Simulation summary

cubic Al3InAs4 [P-43m], pair of Al_In and In_Al antisite defects, charge: 0 by r²SCAN → formation energy of a pair of neighbouring anti-site defects -0.05 eV
monoclinic SnBa5Te6 [C2/m], In_Sn by r²SCAN+rVV10 with HSE06 band edges → no-phonon line energy for electron trapping by the defect in charge state 0 1.35 eV, lattice reorganization energy λ (e⁻ capture, initial q = 0) 0.41 eV, mean phonon energy ħω for electron capture at q = 0 10 meV, lower-bound Huang-Rhys factor for capture of an electron by the defect with charge 0 40.1, classical NMP barrier (e⁻ capture, initial charge state 0) 0.52 eV, PL peak position for radiative electron capture by the 0 charge state 0.93 eV
Ag2MgSiSe3S [Cm], Al on Si's site, in the growth that favours it most by r²SCAN with HSE06 band edges → midgap formation energy -0.01 eV
rhombohedral CrFeO3 [R-3], (01-12) face, terminated by 2 O, with Fe beneath by r²SCAN+U → local magnetic moment of the topmost Fe atoms 3.73 μB, local magnetic moment of the topmost Cr atoms 2.26 μB